α-Al2O3, antimony on the aluminum site, charge +1, spin 1/2, about C3 symmetry, nucleus: Al with 6 O at 1.83 to 2.00 Å, 3.47 Å from the atom with the most spin, mean of 3 alike; r2SCAN on HSE06 geometries (remark: this charge is never the stable one); ²⁷Al quadrupolar coupling constant -3.24 MHz; site spin magnetisation (Voronoi-cell integration) 0.000 electrons